PBE0-D3(BJ)//ωB97X-D3(BJ) gives the gas-phase ion-pair formation e⁻ + Mo(CO)3(CNMe) → Mo(CO)2(CNMe)⁻ + CO⁺ + e⁻ (CNMe: methyl isocyanide) (remark: not checked against measurements) a thermochemical threshold E_th(0 K) of 14.93 eV.

B2GP-PLYP-D3(BJ)//ωB97X-D3(BJ) gives the Mo⁺ + O + 2e⁻ channel of gas-phase MoO electron ionization (remark: not checked against measurements) a thermochemical threshold E_th(0 K) of 12.43 eV.

CCSD(T)//ωB97X-D3(BJ) gives H⁺ fragment ion production via e⁻ + GeH2(PH3) → GeH(PH3) + H⁺ + 2e⁻ in the gas phase (remark: not checked against measurements) a thermochemical threshold E_th(0 K) of 16.55 eV.

PBE0-D3(BJ)//ωB97X-D3(BJ) gives Br⁺ fragment ion production via e⁻ + GeBr2 → GeBr + Br⁺ + 2e⁻ in the gas phase (remark: not checked against measurements) a thermochemical threshold E_th(0 K) of 15.21 eV.

PBE0-D3(BJ)//ωB97X-D3(BJ) gives the gas-phase ion-pair formation e⁻ + BCl3(PMe3) → BCl3⁻ + PMe3⁺ + e⁻ (remark: not checked against measurements) a thermochemical threshold E_th(0 K) of 8.40 eV.

ωB97M-V//ωB97X-D3(BJ) predicts that the electron-attachment-induced fragmentation of vapor-phase TaH2F3 into TaH2F2⁻ and neutral F (remark: not checked against measurements; a ground state's spin is unsure) has a thermochemical threshold E_th(0 K) of 5.02 eV.

r2SCAN-D4//ωB97X-D3(BJ) gives Cl-atom loss on electron ionization of gaseous InCl(PH3) (products: In(PH3)⁺ + Cl + 2 e⁻) (remark: not checked against measurements) a thermochemical threshold E_th(0 K) of 9.79 eV.

r2SCAN-D4//ωB97X-D3(BJ) predicts that the gas-phase dissociative ionization e⁻ + InMe2(NMe3) → InMe2 + NMe3⁺ + 2 e⁻ (remark: not checked against measurements) has a thermochemical threshold E_th(0 K) of 8.15 eV.